| Formula | Space group | Functional | Density [g/cm³] | Cohesive energy [eV/atom] | States at Fermi level [per eV per atom] |
|---|---|---|---|---|---|
| Li2As7Te12 | No. 12 | DFT-r2SCAN | 5.90 | 2.52 | 0.31 |